Relaxed structures from a DFT study of Zr on Si's site near the interface of orthorhombic Hf0.5Zr0.5O2(100) on amorphous SiO2

They can include metastable forms and reference structures, such as a clean host or a free molecule. Learned potentials proposed many of the starting structures, and made any amorphous part.

A periodic cell (Hf25O174Si36Zr26), relaxed in r2SCAN:
261
Lattice="11.3069 0 0 0.0483 11.343 0 0 0 25.8547" pbc="T T T"
O 9.701 8.001 0.03
O 11.212 10.268 0.043
O 6.766 1.066 0.133
O 2.887 6.005 0.161
O 4.962 7.643 0.224
O 7.279 8.832 0.246
O 9.332 1.893 0.289
O 0.359 6.787 0.324
O 4.888 4.107 0.404
O 2.471 10.921 0.382
Hf 1.107 4.978 0.95
Zr 2.443 1.846 0.956
Zr 9.132 4.131 0.956
Hf 3.583 9.302 1.064
Zr 11.319 8.609 1.206
Zr 4.664 5.835 1.292
Zr 6.86 10.696 1.256
Hf 10.487 0.613 1.44
Hf 5.938 2.776 1.359
Hf 8.248 7.405 1.413
O 8.823 10.735 1.734
O 4.28 1.587 1.763
O 10.939 3.692 1.83
O 6.613 6.193 1.859
O 1.891 8.445 1.885
O 7.715 3.323 2.434
O 2.054 3.419 2.439
O 5.349 10.088 2.394
O 0.965 1.094 2.464
O 8.92 5.616 2.586
O 9.937 7.929 2.574
O 6.516 1.025 2.73
O 3.24 5.591 2.675
O 4.189 7.922 2.662
O 11.064 10.241 2.696
O 0.73 6.128 2.94
O 5.314 4.019 3.006
O 7.509 8.676 2.97
O 3.041 10.724 3.033
O 9.814 1.62 3.111
Zr 4.631 0.512 3.617
Zr 0.291 2.859 3.622
Zr 2.454 7.334 3.627
Zr 7.083 5.119 3.657
Zr 9.298 9.7 3.734
Hf 7.976 1.819 4.021
Hf 3.458 4.082 4.027
Hf 10.335 6.305 4.022
Hf 5.677 8.595 3.966
Hf 1.288 10.89 3.99
O 3.518 1.988 4.449
O 10.354 4.243 4.511
O 5.842 6.532 4.472
O 1.276 8.798 4.505
O 8.117 11.106 4.522
O 0.538 1.29 5.039
O 5.093 10.343 5.029
O 7.323 3.561 5.067
O 2.783 5.821 5.143
O 9.604 8.097 5.067
O 1.708 3.565 5.232
O 8.495 5.836 5.218
O 6.207 1.301 5.325
O 3.971 8.089 5.271
O 10.747 10.387 5.28
O 4.71 4.253 5.725
O 0.213 6.522 5.728
O 6.993 8.814 5.674
O 2.498 11.081 5.728
O 9.196 2.016 5.76
Zr 2.341 1.811 6.295
Zr 9.14 4.09 6.302
Zr 4.599 6.353 6.295
Zr 0.117 8.636 6.283
Zr 6.881 10.896 6.294
Hf 10.402 0.639 6.617
Hf 8.161 7.435 6.594
Hf 3.678 9.684 6.626
Hf 5.888 2.877 6.668
Hf 1.404 5.141 6.674
O 6.457 6.243 7.113
O 4.174 1.724 7.178
O 10.991 3.978 7.155
O 1.962 8.547 7.15
O 8.72 10.824 7.167
O 0.864 1.137 7.614
O 7.657 3.439 7.725
O 3.185 5.661 7.737
O 9.933 7.964 7.65
O 5.436 10.231 7.657
O 8.817 5.699 7.83
O 11.092 10.227 7.841
O 2.036 3.4 7.934
O 4.308 7.981 7.88
O 6.566 1.157 7.972
O 7.551 8.555 8.334
O 9.801 1.748 8.421
O 5.266 3.943 8.433
O 0.796 6.277 8.365
O 3.096 10.814 8.394
Zr 6.967 5.236 8.91
Zr 2.549 7.437 8.92
Zr 9.263 9.747 8.888
Zr 4.777 0.65 8.979
Zr 0.216 2.899 8.954
Hf 10.245 6.426 9.182
Hf 1.257 10.857 9.172
Hf 7.969 1.941 9.346
Hf 5.734 8.693 9.296
Hf 3.454 4.058 9.373
O 5.691 6.58 9.712
O 1.288 8.809 9.699
O 10.315 4.363 9.776
O 3.531 1.983 9.974
O 8.33 11.286 9.967
O 0.671 1.235 10.138
O 9.655 8.172 10.242
O 5.194 10.451 10.238
O 2.75 5.842 10.348
O 7.323 3.724 10.408
O 8.424 6.017 10.382
O 10.765 10.388 10.369
O 6.215 1.438 10.617
O 1.607 3.583 10.608
O 3.941 8.187 10.581
O 7.053 8.966 10.929
O 11.32 6.534 11.04
O 9.181 2.226 11.131
O 4.661 4.266 11.096
O 2.387 10.937 11.223
Zr 9.078 4.332 11.48
Zr 4.479 6.372 11.525
Zr 0.16 8.661 11.472
Zr 2.203 1.666 11.551
Hf 10.018 0.429 11.652
Zr 6.778 10.973 11.668
Hf 8.277 7.6 11.832
Hf 1.27 5.296 11.948
Hf 6.052 3.072 12.117
O 6.429 6.402 12.17
O 1.869 8.171 12.297
Hf 3.382 9.483 12.298
O 10.847 4.057 12.516
O 0.246 1.503 12.618
O 8.511 11.075 12.579
O 9.903 8.245 12.9
O 11.024 10.365 12.934
O 8.845 5.898 12.972
O 5.081 10.536 13.025
O 3.675 1.489 13.057
O 3.082 5.699 13.061
O 6.247 1.291 13.178
O 1.807 3.342 13.181
O 7.679 3.825 13.182
O 4.662 7.766 13.222
Si 0.238 2.904 13.397
O 7.304 8.37 13.51
Si 6.168 7.273 13.587
O 5.113 3.77 13.69
Si 4.878 0.638 13.786
O 0.788 5.988 13.81
Si 10.333 9.362 14.021
Si 7.92 5.186 14.119
O 2.66 10.015 14.103
Zr 3.396 3.602 14.531
Si 2.229 6.24 14.467
O 6.615 6.073 14.629
O 0.296 8.812 14.843
O 11.001 2.752 14.863
O 9.191 9.68 15.126
O 2.569 7.638 15.165
Si 1.866 9.093 15.152
O 4.811 0.67 15.425
O 8.806 4.984 15.447
O 2.7 5.123 15.529
O 2.678 2.085 15.661
O 0.241 0.341 15.973
Si 10.969 1.825 16.184
O 9.488 7.411 16.421
Si 3.97 1.634 16.468
O 9.401 1.64 16.542
O 4.79 3.122 16.53
Si 9.186 9 16.615
Si 9.396 5.826 16.707
O 1.793 9.702 16.672
O 10.785 5.114 17.134
Si 0.504 10.564 17.144
O 7.316 3.046 17.197
O 0.413 2.665 17.342
O 7.75 9.187 17.404
O 10.429 9.714 17.401
Si 5.883 3.598 17.67
Si 8.559 2.21 17.791
O 3.74 1.182 18
O 5.965 5.176 18.045
O 8.498 5.602 18.01
Si 10.966 3.85 18.145
O 0.78 0.034 18.508
O 9.557 3.176 18.641
O 8.001 0.972 18.661
Si 7.211 5.821 18.917
Si 7.028 8.945 18.871
O 5.481 2.801 19.009
O 7.196 7.389 19.233
O 5.421 9.131 19.198
Si 4.28 1.808 19.415
O 0.52 4.303 19.408
O 1.221 6.894 19.697
O 7.787 9.96 19.877
Si 8.402 0.087 19.954
O 0.505 9.381 20.047
Si 0.276 10.965 19.972
O 10.032 11.303 20.074
O 4.888 0.603 20.269
O 7.362 5.044 20.322
O 3.258 2.607 20.405
Si 1.085 5.429 20.386
O 3.042 8.737 20.393
Si 1.503 8.245 20.558
Si 4.647 8.812 20.614
O 2.558 5.054 20.893
O 0.968 0.412 21.153
O 5.006 4.372 21.176
O 7.916 0.866 21.259
O 5.161 7.451 21.333
Si 3.509 3.884 21.417
Si 6.522 4.606 21.631
O 0.143 5.546 21.699
Si 4.721 0.159 21.821
O 5.006 9.918 21.75
O 1.046 7.97 22.093
O 7.144 3.237 22.199
O 3.261 0.463 22.367
Si 7.229 1.655 22.452
Si 1.682 0.65 22.567
O 5.782 0.981 22.723
O 6.49 5.76 22.771
Si 0.445 6.655 22.846
Si 5.461 7.014 22.87
O 3.339 3.67 23.019
O 1.365 2.127 23.156
O 4.097 6.667 23.651
O 10.4 6.812 23.706
O 6.187 8.195 23.738
O 1.253 10.91 23.684
O 8.163 1.472 23.767
O 1.618 6.234 23.857
Si 2.485 2.846 24.129
Si 2.84 6.947 24.668
O 3.3 1.731 24.952
O 2.683 8.478 25.164
Si 5.899 8.665 25.242
Si 7.963 1.922 25.281
Si 10.202 6.459 25.288
Si 1.164 11.098 25.271
O 1.87 3.589 25.486
O 10.699 4.809 25.525
O 5.228 10.095 25.617
O 7.457 3.417 25.652
O 0.612 1.223 25.79
O 8.654 5.91 25.824

A periodic cell (Hf25O174Si36Zr26, charge -1, net moment 1 μB), relaxed in r2SCAN:
261
Lattice="11.3069 0 0 0.0483 11.343 0 0 0 25.8547" pbc="T T T"
O 9.689 8.002 0.016
O 11.198 10.268 0.027
O 6.764 1.062 0.096
O 2.881 6.009 0.157
O 4.949 7.649 0.231
O 7.268 8.842 0.25
O 9.328 1.887 0.269
O 0.35 6.79 0.313
O 4.9 4.128 0.366
O 2.454 10.923 0.372
Zr 9.117 4.129 0.934
Hf 1.098 4.978 0.942
Zr 2.423 1.843 0.959
Hf 3.569 9.312 1.073
Zr 11.301 8.611 1.2
Zr 6.844 10.707 1.25
Hf 5.924 2.779 1.32
Zr 4.651 5.833 1.296
Hf 10.47 0.611 1.43
Hf 8.235 7.405 1.404
O 8.805 10.736 1.718
O 4.268 1.597 1.751
O 10.922 3.691 1.806
O 6.6 6.2 1.841
O 1.872 8.449 1.871
O 7.689 3.326 2.398
O 2.031 3.418 2.413
O 5.33 10.087 2.384
O 0.942 1.093 2.452
O 8.899 5.614 2.564
O 9.918 7.929 2.563
O 6.497 1.026 2.701
O 3.204 5.591 2.657
O 4.162 7.922 2.657
O 11.04 10.241 2.683
O 0.702 6.126 2.921
O 5.286 4.036 2.963
O 7.49 8.669 2.962
O 3.019 10.728 3.012
O 9.786 1.622 3.088
Zr 4.615 0.516 3.61
Zr 0.26 2.862 3.611
Zr 7.06 5.122 3.64
Zr 2.426 7.335 3.623
Zr 9.273 9.699 3.73
Hf 7.95 1.817 4.006
Hf 3.43 4.082 4.009
Hf 10.308 6.304 4.012
Hf 5.655 8.594 3.961
Hf 1.266 10.888 3.982
O 3.49 1.989 4.424
O 5.812 6.528 4.448
O 10.315 4.24 4.484
O 1.246 8.798 4.487
O 8.084 11.104 4.501
O 0.505 1.29 5.02
O 7.288 3.558 5.035
O 5.059 10.342 5.015
O 2.754 5.821 5.123
O 9.569 8.097 5.055
O 1.669 3.57 5.184
O 8.462 5.836 5.199
O 6.172 1.298 5.293
O 3.943 8.087 5.259
O 10.72 10.384 5.265
O 9.162 2.012 5.734
O 4.677 4.252 5.695
O 0.186 6.526 5.701
O 6.958 8.812 5.66
O 2.465 11.077 5.71
Zr 2.299 1.817 6.276
Zr 9.094 4.088 6.291
Zr 4.563 6.354 6.288
Zr 0.082 8.638 6.282
Zr 6.838 10.896 6.289
Hf 10.361 0.633 6.614
Hf 8.126 7.432 6.591
Hf 3.637 9.683 6.624
Hf 5.845 2.872 6.653
Hf 1.372 5.141 6.652
O 4.138 1.707 7.148
O 10.951 3.984 7.116
O 6.418 6.243 7.089
O 1.926 8.536 7.13
O 8.682 10.806 7.142
O 0.826 1.137 7.595
O 9.9 7.956 7.638
O 5.395 10.226 7.641
O 7.611 3.435 7.695
O 3.145 5.663 7.715
O 2.017 3.39 7.845
O 8.767 5.698 7.812
O 11.058 10.227 7.835
O 6.521 1.151 7.943
O 4.264 7.978 7.868
O 0.753 6.258 8.339
O 7.508 8.55 8.318
O 9.742 1.734 8.38
O 5.217 3.938 8.397
O 3.048 10.808 8.38
Zr 0.178 2.895 8.905
Zr 6.912 5.233 8.902
Zr 2.507 7.424 8.919
Zr 9.228 9.736 8.879
Zr 4.722 0.664 8.975
Hf 10.209 6.404 9.184
Hf 1.224 10.85 9.202
Hf 7.923 1.937 9.327
Hf 5.69 8.689 9.289
Hf 3.395 4.055 9.355
O 10.214 4.337 9.731
O 5.647 6.585 9.69
O 1.23 8.782 9.678
O 8.28 11.274 9.941
O 3.474 1.993 9.961
O 0.59 1.234 10.12
O 9.596 8.154 10.228
O 5.141 10.454 10.216
O 2.708 5.835 10.331
O 1.498 3.606 10.417
O 7.27 3.719 10.38
O 8.362 6.013 10.37
O 10.712 10.36 10.361
O 6.16 1.44 10.581
O 3.887 8.193 10.572
O 6.99 8.952 10.922
O 11.267 6.488 11.022
O 9.118 2.205 11.093
O 4.623 4.282 11.058
O 2.303 10.913 11.199
Zr 9.017 4.328 11.451
Zr 4.412 6.379 11.525
Zr 0.111 8.618 11.46
Hf 9.944 0.398 11.637
Zr 2.083 1.733 11.557
Zr 6.705 10.973 11.648
Hf 8.221 7.593 11.828
Hf 1.233 5.207 11.976
Hf 5.974 3.077 12.114
O 6.372 6.394 12.163
O 1.812 8.191 12.299
Hf 3.308 9.507 12.296
O 10.792 4.028 12.501
O 0.186 1.473 12.596
O 8.439 11.027 12.555
O 1.955 3.378 12.821
O 9.864 8.212 12.9
O 10.967 10.342 12.921
O 3.024 5.763 13.028
O 8.791 5.882 12.96
O 5.05 10.498 13.022
O 6.158 1.275 13.127
O 3.546 1.367 13.102
O 7.584 3.836 13.179
O 4.617 7.766 13.223
Si 10.812 2.688 13.431
O 7.267 8.344 13.513
Si 6.114 7.262 13.582
O 4.967 3.676 13.671
Si 4.817 0.6 13.786
O 0.736 5.967 13.801
Si 10.3 9.335 14.01
Si 7.866 5.185 14.115
O 2.636 9.973 14.14
Zr 3.176 3.465 14.386
Si 2.183 6.195 14.464
O 6.561 6.061 14.628
O 0.202 2.817 14.876
O 0.259 8.808 14.853
O 9.161 9.657 15.12
O 2.508 7.582 15.203
Si 1.834 9.049 15.178
O 4.852 0.65 15.427
O 8.775 4.993 15.44
O 2.646 5.029 15.465
O 2.743 2.057 15.749
O 0.317 0.354 15.994
Si 11.222 1.901 16.181
O 9.607 1.857 16.438
O 9.505 7.395 16.434
Si 4.08 1.65 16.493
O 4.937 3.074 16.617
Si 9.183 8.984 16.606
Si 9.42 5.804 16.697
O 1.756 9.649 16.708
O 10.819 5.079 17.081
Si 0.495 10.561 17.154
O 7.452 3.026 17.27
O 0.601 2.694 17.409
O 7.748 9.162 17.398
O 10.402 9.734 17.396
Si 8.752 2.221 17.756
Si 6.006 3.535 17.75
O 3.832 1.166 18.025
O 8.579 5.583 18.044
Si 11.081 3.871 18.143
O 6.058 5.117 18.136
O 0.724 0.056 18.517
O 8.297 0.887 18.55
O 9.706 3.162 18.681
Si 7.075 8.932 18.882
Si 7.301 5.805 18.966
O 5.63 2.714 19.094
O 5.476 9.111 19.233
O 7.269 7.381 19.256
Si 4.365 1.773 19.441
O 0.62 4.377 19.391
O 1.359 6.92 19.729
Si 8.497 0.083 19.937
O 7.843 9.973 19.858
O 0.593 9.385 20.029
Si 0.329 10.964 20.005
O 4.887 0.527 20.292
O 10.092 11.245 20.277
O 3.359 2.601 20.43
O 7.471 5.072 20.394
Si 1.176 5.459 20.407
O 3.114 8.787 20.476
Si 1.582 8.272 20.593
Si 4.723 8.811 20.66
O 2.621 5.042 20.951
O 1.097 0.417 21.131
O 7.896 0.952 21.142
O 5.085 4.388 21.184
Si 3.595 3.878 21.441
O 5.21 7.428 21.354
Si 6.592 4.621 21.671
O 0.184 5.583 21.682
O 5.122 9.896 21.803
Si 4.777 0.129 21.856
O 1.067 8.006 22.113
O 7.207 3.257 22.251
O 3.327 0.402 22.443
Si 7.279 1.665 22.422
Si 1.75 0.645 22.575
O 5.833 0.999 22.713
O 6.526 5.759 22.826
Si 0.461 6.679 22.846
Si 5.486 7.003 22.899
O 3.435 3.658 23.044
O 1.443 2.133 23.137
O 8.208 1.431 23.736
O 4.109 6.663 23.657
O 10.407 6.822 23.693
O 1.244 10.922 23.673
O 6.2 8.191 23.759
O 1.629 6.241 23.852
Si 2.542 2.851 24.138
Si 2.847 6.954 24.67
O 3.331 1.732 24.974
Si 7.97 1.907 25.245
O 2.684 8.485 25.153
Si 10.197 6.461 25.276
Si 5.887 8.67 25.254
Si 1.15 11.101 25.262
O 1.883 3.591 25.474
O 10.694 4.812 25.505
O 7.463 3.406 25.599
O 5.214 10.101 25.613
O 0.602 1.228 25.774
O 8.646 5.912 25.805

A periodic cell (Hf25O174Si36Zr26), relaxed in HSE06:
261
Lattice="11.3069 0 0 0.0483 11.343 0 0 0 25.8547" pbc="T T T"
O 9.705 7.982 0.045
O 11.226 10.239 0.068
O 6.777 1.056 0.156
O 2.895 5.989 0.16
O 4.973 7.633 0.24
O 9.338 1.89 0.294
O 0.365 6.78 0.329
O 7.284 8.834 0.256
O 4.917 4.126 0.411
O 2.476 10.915 0.39
Zr 2.429 1.826 0.965
Zr 9.133 4.125 0.969
Hf 1.109 4.971 0.964
Hf 3.585 9.29 1.069
Zr 11.314 8.584 1.226
Zr 4.664 5.83 1.303
Zr 6.856 10.686 1.272
Hf 10.479 0.594 1.446
Hf 5.937 2.776 1.366
Hf 8.241 7.395 1.42
O 4.264 1.609 1.779
O 8.809 10.739 1.752
O 10.929 3.715 1.856
O 6.603 6.199 1.883
O 1.884 8.456 1.899
O 7.707 3.326 2.44
O 2.036 3.404 2.447
O 5.342 10.089 2.401
O 0.949 1.088 2.465
O 8.903 5.611 2.598
O 9.922 7.926 2.582
O 6.5 1.021 2.737
O 3.224 5.586 2.667
O 4.176 7.918 2.671
O 11.046 10.228 2.706
O 0.726 6.156 2.943
O 5.311 4.039 3.004
O 7.505 8.69 2.968
O 3.038 10.746 3.039
O 9.813 1.627 3.108
Zr 4.619 0.509 3.615
Zr 0.277 2.847 3.623
Zr 2.445 7.327 3.626
Zr 7.074 5.116 3.662
Zr 9.286 9.692 3.738
Hf 7.97 1.813 4.024
Hf 3.45 4.077 4.024
Hf 10.326 6.3 4.028
Hf 5.671 8.592 3.971
Hf 1.28 10.881 3.992
O 3.534 1.99 4.464
O 10.367 4.245 4.525
O 5.853 6.536 4.485
O 1.288 8.797 4.517
O 8.129 11.107 4.532
O 0.538 1.284 5.033
O 5.091 10.345 5.026
O 7.324 3.56 5.062
O 2.782 5.819 5.133
O 9.601 8.095 5.066
O 1.707 3.554 5.23
O 8.495 5.827 5.222
O 6.219 1.294 5.332
O 3.978 8.08 5.277
O 10.747 10.375 5.28
O 4.712 4.267 5.716
O 0.215 6.535 5.723
O 6.999 8.828 5.666
O 2.5 11.092 5.723
O 9.202 2.028 5.752
Zr 2.334 1.804 6.287
Zr 9.133 4.085 6.298
Zr 4.593 6.345 6.291
Zr 0.111 8.631 6.279
Zr 6.876 10.891 6.289
Hf 10.392 0.635 6.612
Hf 8.151 7.433 6.593
Hf 3.669 9.681 6.622
Hf 5.879 2.876 6.664
Hf 1.394 5.139 6.666
O 6.443 6.26 7.118
O 4.159 1.743 7.183
O 10.975 3.995 7.162
O 1.947 8.564 7.156
O 8.706 10.837 7.175
O 0.854 1.142 7.597
O 9.924 7.967 7.644
O 5.426 10.235 7.642
O 7.648 3.442 7.713
O 3.172 5.668 7.721
O 8.798 5.7 7.826
O 11.076 10.227 7.834
O 2.018 3.404 7.925
O 4.286 7.985 7.881
O 6.546 1.161 7.967
O 7.549 8.571 8.323
O 9.802 1.761 8.41
O 5.265 3.963 8.418
O 0.793 6.288 8.351
O 3.093 10.828 8.382
Zr 0.209 2.896 8.939
Zr 6.957 5.234 8.899
Zr 2.532 7.436 8.908
Zr 9.259 9.743 8.876
Zr 4.765 0.648 8.964
Hf 10.238 6.418 9.174
Hf 1.251 10.848 9.162
Hf 7.962 1.936 9.333
Hf 5.728 8.693 9.285
Hf 3.448 4.051 9.361
O 5.699 6.587 9.705
O 1.286 8.808 9.698
O 10.322 4.361 9.779
O 3.539 1.983 9.976
O 8.345 11.287 9.964
O 0.682 1.237 10.109
O 9.643 8.169 10.228
O 5.2 10.459 10.212
O 2.751 5.841 10.325
O 7.324 3.724 10.387
O 8.424 6.004 10.372
O 10.76 10.383 10.357
O 6.22 1.436 10.599
O 1.61 3.575 10.592
O 3.932 8.183 10.572
O 7.043 8.975 10.92
O 11.323 6.543 11.02
O 9.168 2.228 11.116
O 4.664 4.281 11.071
O 2.383 10.941 11.209
Zr 2.189 1.655 11.531
Zr 9.069 4.322 11.465
Zr 4.473 6.373 11.498
Zr 0.137 8.658 11.456
Hf 9.982 0.419 11.636
Zr 6.757 10.976 11.652
Hf 8.257 7.593 11.816
Hf 1.258 5.286 11.925
Hf 6.04 3.071 12.093
O 6.415 6.398 12.152
O 1.836 8.192 12.288
Hf 3.358 9.475 12.295
O 10.833 4.049 12.502
O 0.232 1.499 12.581
O 8.473 11.089 12.567
O 9.889 8.236 12.881
O 10.982 10.359 12.918
O 3.066 5.707 13.018
O 8.829 5.887 12.951
O 5.064 10.535 13.001
O 6.211 1.287 13.147
O 3.634 1.467 13.052
O 1.792 3.332 13.164
O 7.66 3.826 13.161
O 4.649 7.753 13.198
Si 0.224 2.891 13.373
O 7.289 8.352 13.496
Si 6.152 7.261 13.567
O 5.077 3.74 13.661
Si 4.852 0.632 13.767
O 0.787 5.972 13.785
Si 10.31 9.349 14.007
Si 7.902 5.184 14.099
O 2.65 10.004 14.104
Si 2.226 6.234 14.434
Zr 3.375 3.582 14.51
O 6.591 6.06 14.604
O 10.99 2.72 14.837
O 0.278 8.814 14.826
O 2.545 7.628 15.148
Si 1.846 9.084 15.144
O 9.172 9.658 15.117
O 4.802 0.665 15.405
O 8.779 4.995 15.434
O 2.715 5.119 15.486
O 2.687 2.09 15.661
O 0.228 0.339 15.984
Si 10.957 1.822 16.175
O 9.467 7.404 16.43
Si 3.979 1.63 16.458
O 9.392 1.646 16.54
O 4.805 3.106 16.524
Si 9.169 8.991 16.61
Si 9.372 5.82 16.702
O 1.766 9.689 16.663
O 10.76 5.109 17.126
Si 0.485 10.554 17.144
O 7.313 3.025 17.228
O 0.402 2.676 17.321
O 7.737 9.184 17.403
O 10.41 9.708 17.39
Si 5.877 3.582 17.676
Si 8.565 2.198 17.804
O 3.739 1.175 17.987
O 5.954 5.161 18.044
O 8.479 5.586 18.006
Si 10.957 3.851 18.136
O 0.752 0.021 18.512
O 9.562 3.168 18.645
O 8.035 0.956 18.68
Si 7.195 5.81 18.914
Si 7.021 8.936 18.869
O 5.457 2.795 19.013
O 7.185 7.379 19.218
O 5.419 9.121 19.209
Si 4.262 1.797 19.409
O 0.511 4.306 19.398
O 1.23 6.876 19.702
O 7.783 9.946 19.875
Si 8.411 0.064 19.972
O 0.524 9.36 20.028
Si 0.277 10.94 19.98
O 10.034 11.258 20.117
O 4.857 0.589 20.264
O 7.335 5.043 20.323
O 3.245 2.591 20.403
Si 1.087 5.414 20.387
O 3.047 8.708 20.411
Si 1.506 8.225 20.559
Si 4.649 8.803 20.625
O 2.559 5.03 20.883
O 0.975 0.375 21.165
O 5 4.33 21.218
O 7.92 0.844 21.273
Si 3.494 3.859 21.424
O 5.173 7.452 21.352
Si 6.518 4.592 21.639
O 0.154 5.532 21.706
Si 4.71 0.157 21.818
O 4.998 9.918 21.753
O 1.023 7.963 22.087
O 7.166 3.229 22.192
O 3.256 0.456 22.384
Si 7.231 1.648 22.453
Si 1.676 0.622 22.582
O 5.775 0.989 22.702
O 6.49 5.749 22.775
Si 0.443 6.647 22.849
Si 5.47 7.007 22.884
O 3.291 3.647 23.021
O 1.341 2.089 23.178
O 4.108 6.663 23.664
O 10.403 6.788 23.717
O 1.255 10.881 23.7
O 8.145 1.463 23.78
O 6.195 8.184 23.755
O 1.627 6.25 23.855
Si 2.456 2.823 24.142
Si 2.85 6.94 24.676
O 3.283 1.725 24.97
O 2.703 8.465 25.18
Si 7.965 1.913 25.294
Si 10.207 6.446 25.302
Si 5.905 8.656 25.257
Si 1.166 11.075 25.285
O 1.851 3.565 25.504
O 10.697 4.803 25.55
O 5.237 10.083 25.636
O 7.465 3.406 25.669
O 0.607 1.196 25.801
O 8.66 5.897 25.845
